First-principles data

According to DFT (r2SCAN), O4TiV2 in Fd-3m (start: r²SCAN) has a band gap of the r2SCAN run from which G0W0 starts of 0.87 eV.

At the DFT (r2SCAN) level, Cs2NiO2 in I4/mmm (start: r²SCAN) shows a band gap of the r2SCAN run from which G0W0 starts of 2.17 eV.